DFT results

* dissociative electron attachment to gas-phase GeOBr yielding GeBr⁻ + O: PBE0-D3(BJ)//ωB97X-D3(BJ) (remark: not checked against measurements) thermochemical threshold Eth(0 K) 2.60 eV
* dissociative electron ionisation of an isolated TaCl₄I molecule giving neutral TaCl₄, I⁺ and 2 outgoing electrons: CCSD(T)//ωB97X-D3(BJ) (remark: not checked against measurements; includes a large, rough spin-orbit shift) thermochemical threshold Eth(0 K) 12.36 eV
* the gas-phase ion-pair formation e⁻ + GaMe(nPr) → GaMe⁺ + nPr⁻ + e⁻: CCSD(T)//ωB97X-D3(BJ) (remark: not checked against measurements) thermochemical threshold Eth(0 K) 9.13 eV
* the gas-phase dissociative ionization e⁻ + BCl(NMe2) → B(NMe2)⁺ + Cl + 2 e⁻: PBE0-D3(BJ)//ωB97X-D3(BJ) (remark: not checked against measurements) thermochemical threshold Eth(0 K) 12.19 eV
* the gas-phase dissociative electron attachment e⁻ + POCl3 → POCl2⁻ + Cl: r2SCAN-D4//ωB97X-D3(BJ) (remark: not checked against measurements) thermochemical threshold Eth(0 K) 0.10 eV
* gas-phase dissociative electron attachment e⁻ + Ti(CH2SiMe3)Cl3 → TiCl3 + CH2SiMe3⁻: ωB97M-V//ωB97X-D3(BJ) (remark: not checked against measurements) thermochemical threshold Eth(0 K) 1.40 eV
* the gas-phase dissociative ionization e⁻ + ZrCl3(dmp) → ZrCl2(dmp)⁺ + Cl + 2 e⁻, dmp: 3-dimethylaminopropyl: B2GP-PLYP-D3(BJ)//ωB97X-D3(BJ) (remark: not checked against measurements) thermochemical threshold Eth(0 K) 10.51 eV
* gas-phase dissociative ionization e⁻ + LaMe2(OH) → LaMe(OH)⁺ + CH3 + 2 e⁻: CCSD(T)//ωB97X-D3(BJ) (remark: not checked against measurements) thermochemical threshold Eth(0 K) 7.70 eV
* gas-phase dissociative attachment (e + AlH(SH) → SH⁻ + AlH): r2SCAN-D4//ωB97X-D3(BJ) (remark: not checked against measurements) thermochemical threshold Eth(0 K) 0.72 eV
* gas-phase EI fragmentation InCl₂Br + e⁻ → [InCl₂]⁺ + Br + 2e⁻: r2SCAN-D4//ωB97X-D3(BJ) (remark: not checked against measurements) thermochemical threshold Eth(0 K) 11.38 eV
* reaction PF₂(g) + e⁻ → PF(g) + F⁻(g): B2GP-PLYP-D3(BJ)//ωB97X-D3(BJ) (remark: not checked against measurements) thermochemical threshold Eth(0 K) 1.70 eV
* ion-pair production in the gas phase (e + RuCl₃Br → RuCl₂Br⁺ + Cl⁻ + e): PBE0-D3(BJ)//ωB97X-D3(BJ) (remark: not checked against measurements; a ground state's spin is unsure) thermochemical threshold Eth(0 K) 8.26 eV
* the gas-phase dissociative ionization e⁻ + SnMe2I2 → SnMe2I⁺ + I + 2 e⁻: B2GP-PLYP-D3(BJ)//ωB97X-D3(BJ) (remark: not checked against measurements) thermochemical threshold Eth(0 K) 9.61 eV
* ion-pair production in the gas phase (e + NiHF → NiH⁺ + F⁻ + e): ωB97M-V//ωB97X-D3(BJ) (remark: not checked against measurements) thermochemical threshold Eth(0 K) 9.53 eV
* gas-phase dissociative electron attachment e⁻ + GaH2Ph → GaH2⁻ + Ph: r2SCAN-D4//ωB97X-D3(BJ) (remark: not checked against measurements) thermochemical threshold Eth(0 K) 2.35 eV
* gas-phase dissociative ionization e⁻ + NEt → C2H5 + N⁺ + 2 e⁻, parent molecule: ethylnitrene: B2GP-PLYP-D3(BJ)//ωB97X-D3(BJ) (remark: not checked against measurements) thermochemical threshold Eth(0 K) 17.54 eV